First-principles data

- WMo3Se3Te5 [P1], neutral Mo-on-Te antisite defect (Mo_Te) (site 2 of 5), 24-atom supercell, referenced to the pure elements: r²SCAN+rVV10 formation energy E_f 4.27 eV